DFT results

r2SCAN meta-GGA predicts that intermetallic SrCu$_{4}$Ag (space group #65) has a bulk modulus of 87 GPa.
r2SCAN meta-GGA predicts that intermetallic PaSc$_{3}$Os$_{4}$ (space group #229) has a bulk modulus of 189 GPa.
r²SCAN+rVV10 gives BaCaZn (space group P4/nmm) a bulk modulus of 20 GPa.
r2SCAN meta-GGA gives magnesium hafnium nitride (MgHf$_{4}$N$_{5}$) (space group #87) a bulk modulus of 258 GPa.
r²SCAN+D4 predicts that BiGeTe$_{3}$ (space group #148) has a bulk modulus of 21 GPa.
r2SCAN meta-GGA predicts that strontium phosphide (Sr$_{5}$P$_{8}$) (space group #12) has a bulk modulus of 49 GPa.
r2SCAN meta-GGA gives Ca5Ni2Sb (space group I4/mcm) a bulk modulus of 38 GPa.
r²SCAN+rVV10 gives TiHfCN (space group #160) a bulk modulus of 268 GPa.
r²SCAN+rVV10 gives Ag2HgGeTeSe3 (space group Cm) a bulk modulus of 38 GPa.
r2SCAN meta-GGA gives TlPd2Te3 (space group P-3m1) a bulk modulus of 27 GPa.
r2SCAN meta-GGA predicts that aluminum zirconium nitride (AlZr$_{3}$N$_{2}$) (space group #194) has a bulk modulus of 177 GPa.
r2SCAN meta-GGA predicts that hafnium aluminum germanide (Hf$_{2}$AlGe$_{3}$) (space group #38) has a bulk modulus of 117 GPa.
r2SCAN meta-GGA predicts that ordered In$_{0.5}$Ga$_{0.5}$AlO$_{3}$ (space group #15) has a bulk modulus of 125 GPa.
r²SCAN+U+rVV10 predicts that magnesium oxide (space group #225) has a bulk modulus of 170 GPa. As measured, MgO (Fm-3m) has a bulk modulus of 160.3 GPa (ground-state structure, not zinc-blende).
r2SCAN meta-GGA gives Sc2ZnS (space group Cmcm) a bulk modulus of 92 GPa.
r2SCAN meta-GGA gives La3BiS6 (space group R-3) a bulk modulus of 60 GPa.